Simulation summary

Crystal & Symmetry & Functional & Result \\
\hline
Cs6WP4 & P63mc & r2SCAN+rVV10 & cell volume per atom 38.7 Å³ per atom \\
La3Cu2AgIn3 & P-62m & r2SCAN & avg. Bader charge (La) 1.33 e; avg. Bader charge (Cu) -0.94 e; avg. Bader charge (Ag) -0.83 e; avg. Bader charge (In) -0.43 e \\
HfAgAu & P4/mmm & r2SCAN & cell volume per atom 18.4 Å³ per atom \\
CrVO$_{3}$ & P1 & HSE06 & calculated band-gap energy 2.15 eV \\
Tl$_{2}$NpW$_{3}$O$_{12}$ & R-3m & r2SCAN+U & Np-site μ$_{spin}$ magnitude (incl. SOC) 2.45 Bohr magnetons \\
Sc$_{3}$Rh$_{2}$In$_{3}$ & P-62m & r2SCAN & C$_{abs}$/V of a small sphere in water (400–700 nm) 18 μm²/μm³; C$_{abs}$/V of a small sphere in water (700–1350 nm) 4.8 μm²/μm³ \\
P$_{4}$O$_{6}$ & P2$_{1}$/m & r2SCAN+SOC & valence-band spin splitting 0.00 meV; valence-band linear Rashba/Dresselhaus spin-splitting coefficient 0.00 eV Å; conduction-electron spin splitting 0.00 meV; conduction-band spin-splitting coefficient α 0.00 eV Å \\
Ce$_{4}$Si$_{3}$S$_{12}$ & R3c & r2SCAN & Bader volume averaged over Ce sites 20.2 Å3; Bader volume averaged over Si sites 5.5 Å3; Bader volume averaged over S sites 27.8 Å3 \\
Mg3Ni6Si5 & Pmmn & r2SCAN & cell volume per atom 13.0 Å³ per atom \\
RbPbRhCl6 & P312 & r2SCAN+rVV10 & Rb 4p electron count per atom (filled states) 6.0; DOS-weighted average of E − E$_{VBM}$ over occupied Rb 4p states -9.74 eV; Pb 6s electron count per atom (filled states) 2.0; DOS-weighted average of E − E$_{VBM}$ over occupied Pb 6s states -6.50 eV; Pb 6p electron count per atom (filled states) 1.2; Rh 4d electron count per atom (filled states) 7.6 \\
SrAg$_{5}$Sn$_{2}$ & Immm & r2SCAN & ε$_{2}$ at 0.5 eV excluding the intraband (Drude) term 62; ε$_{2}$ at 0.75 eV excluding the intraband (Drude) term 30; ε$_{2}$ at 1 eV excluding the intraband (Drude) term 22; ε$_{2}$ at 1.25 eV excluding the intraband (Drude) term 24; ε$_{2}$ at 1.5 eV excluding the intraband (Drude) term 20; ε$_{2}$ at 2 eV excluding the intraband (Drude) term 14 \\
V$_{7}$Ni & I4/mmm & r2SCAN & avg. Bader charge (V) 0.19 e; avg. Bader charge (Ni) -1.31 e \\